At the r²SCAN level, monoclinic GaMoTi3 in C2/m, no. 12 shows a volume per atom of 16.1 Å3/atom.
At the r²SCAN level, cubic Pa3BiCs4O12 in Im-3m, no. 229 shows a volume per atom of 17.0 Å3/atom.
According to r2SCAN+rVV10, rhombohedral BiSc2Sb in R-3m, no. 166 has a volume per atom of 25.9 Å3/atom.
At the r²SCAN level, monoclinic Ir3RuCo in C2/m, no. 12 shows a volume per atom of 13.5 Å3/atom.